When a (100) slab of Li2PtF6 (P4_2/mnm) (7.0-Å-thick slab) is calculated with DFT-HSE06, the ionization potential is 8.75 eV. When the neutral Ga vacancy (V_Ga) in Ti2GaGe3 (Amm2) (54-atom supercell, referenced to the pure elements) is calculated with PET-OMat-S (machine-learned potential), the formation energy is 0.92 eV. When CaPdAgZn (R3m) is calculated with PET-OMAD-S (machine-learned potential), the lowest optical phonon at the zone centre (negative if imaginary) is 79.78 cm⁻¹. When a sheet of TaPt2S2Se4 (Cm) (1 layer) is calculated with HISS (remark: doubtful), the density of states within about 0.2 eV of the Fermi level is 0.294 states/eV per atom. We ran MACE-MPA-0 (machine-learned potential) on GaGeO3 (P-31m) and found that its shear modulus (Hill average) is 59.30 GPa, its Young's modulus (Hill average) is 154.1 GPa, its elastic constant C11 is 237.8 GPa, its elastic constant C12 is 94.68 GPa, its elastic constant C13 is 69.10 GPa and its elastic constant C33 is 216.4 GPa. When a P atom occupying an O lattice site (P_O) (4-fold site) in perovskite YGaO3 (1 out of 24) is calculated with SevenNet-l3i5 (machine-learned potential), the substitution energy is 6.24 eV. When the neutral B interstitial (B_i) in Ag9Cu (Pmmm) (cell size N_atoms = 40) is calculated with DFT-r2SCAN, the density of states within about 0.4 eV of the Fermi level is 0.261 states/eV per atom. We ran DD-r2SCANH on the neutral He interstitial (He_i) in Mg2TiSiN4 (Pmn2_1) (cell size N_atoms = 32) and found that its computed widest gap near the Fermi level is 4.604 eV and its computed gap between filled and empty levels is 4.604 eV. When Sn4SbP2 (R-3m) is calculated with DFT-PBEsol, the density of states within about 0.4 eV of the Fermi level is 0.381 states/eV per atom. When a Bi atom occupying a Hf lattice site (Bi_Hf) in HfZr4N4 (I4/m) (1 out of 4) is calculated with DFT-r2SCAN, the density of states within about 0.4 eV of the Fermi level is 0.360 states/eV per atom. We ran HSE12s on HfPdNiAl (P63mc) and found that its density of states within about 0.4 eV of the Fermi level is 0.437 states/eV per atom. When Pt12PdIn3 (P4/mmm) is calculated with r2SCAN+D3(BJ), the density of states within about 0.4 eV of the Fermi level is 0.789 states/eV per atom.